Simulation summary

Within RPBE-D3//r²SCAN+rVV10, HfCl4 adsorbed on Si0.5Ge0.5(100)-(2×1), with one Cl on each dimer atom (coverage 0.82 per nm², intact) (remark: not checked against measurements; one random arrangement of the alloy) is found to have an E_slab+ads − E_slab − E_ads,free of -0.29 eV.
Within harmonic transition-state theory on rev-vdW-DF2, splitting of SiH3OC(CH3)(CHC(CH3)(O))* on Ir(111) into co-product adsorbates acetylacetonate (acac*) and SiH3* (acac: acetylacetonate) (remark: this method missed its lab check on barriers; a lower, chelated state may have been missed; the path may rise further; the barrier may be far too high, as the path may not begin at the reactant's lowest pose; it probably has a faster way to split; only an estimate, as no saddle converged; further bonds break past the saddle) is found to have a log10 of the forward rate constant in s⁻¹ at 200 °C of 6.5, a log10 of the forward rate constant in s⁻¹ at 300 °C of 7.7 and a log10 of the forward rate constant in s⁻¹ at 400 °C of 8.6.